Computed values

[DFT (r2SCAN)] RbMnTe2 in I-4m2: net spin moment = 1.00 Bohr magnetons per atom
[DFT (r2SCAN)] tetragonal barium bismuth fluoride (Ba₂BiF) in I-42d, tetragonal: net spin moment = 0.00 Bohr magnetons per atom
[r²SCAN+rVV10] SmI3 in R-3 (remark: 4f moments left out): net spin moment = 0.00 Bohr magnetons per atom
[r²SCAN+U] tetragonal cobaltous oxide in P4₂/mmc, tetragonal: net spin moment = 0.00 Bohr magnetons per atom
[DFT (r2SCAN)] cubic copper actinium technetium oxide (Cu₃AcTc₄O₁₂) in Im-3, cubic: net spin moment = 0.00 Bohr magnetons per atom
[HSEsol] orthorhombic rubidium barium tantalum sulfide (RbBaTaS₄) in Pnma, orthorhombic: net spin moment = 0.00 Bohr magnetons per atom
[DFT (PBE)] orthorhombic rubidium manganese telluride (Rb₂MnTe₂) in Ibam, orthorhombic: net spin moment = 0.00 Bohr magnetons per atom
[r²SCAN+rVV10] alpha-copper indium selenide: net spin moment = 0.00 Bohr magnetons per atom
[DFT (PBE)] rhombohedral Th-U-Os compound ThUOs₂ in R-3m, rhombohedral: net spin moment = 0.00 Bohr magnetons per atom
[r²SCAN+rVV10] (CNCl)4(CCl4) in P-4: net spin moment = 0.00 Bohr magnetons per atom
[r²SCAN+rVV10] tetragonal Tl₅Se₂Br in I4/mcm, tetragonal: net spin moment = 0.00 Bohr magnetons per atom
[r²SCAN+U] monoclinic manganese iron vanadium oxide (Mn₂Fe₃VO₈) in C2/m, monoclinic: net spin moment = 0.50 Bohr magnetons per atom
[DFT (PBE)] hexagonal tantalum manganese boride (TaMnB) in P-62m, hexagonal: net spin moment = 0.00 Bohr magnetons per atom
[r²SCAN+rVV10] Cs2PdCl4 in P4/mmm: net spin moment = 0.00 Bohr magnetons per atom
[DFT (r2SCAN)] orthorhombic Co₂SiP in Pmn2₁, orthorhombic: net spin moment = 0.00 Bohr magnetons per atom
[r²SCAN+rVV10] Bi2SeS2 in R-3m: net spin moment = 0.00 Bohr magnetons per atom
[DFT (r2SCAN)] Tl2O3 in R-3m: net spin moment = 0.00 Bohr magnetons per atom
[DFT (r2SCAN)] orthorhombic Mn-Os compound MnOs in Pmma, orthorhombic: net spin moment = 0.00 Bohr magnetons per atom
[hybrid DFT (HSE06)] orthorhombic barium gallium nitride (Ba₃Ga₂N₄) in Pnna, orthorhombic: net spin moment = 0.00 Bohr magnetons per atom
[hybrid DFT (HSE06)] trigonal cesium lead lanthanum fluoride (CsPb₂LaF₈) in P-3m1, trigonal: net spin moment = 0.00 Bohr magnetons per atom
[DFT (r2SCAN)] monoclinic lanthanum pentaphosphide in P2₁/m, monoclinic: net spin moment = 0.00 Bohr magnetons per atom
[HSEsol] hexagonal tripotassium phosphide in P6₃cm, hexagonal: net spin moment = 0.00 Bohr magnetons per atom
[DFT (r2SCAN)] Ni4As5Se3 in R3: net spin moment = 0.00 Bohr magnetons per atom
[r²SCAN+rVV10] monoclinic disilver oxalate in P2₁/c, monoclinic: net spin moment = 0.00 Bohr magnetons per atom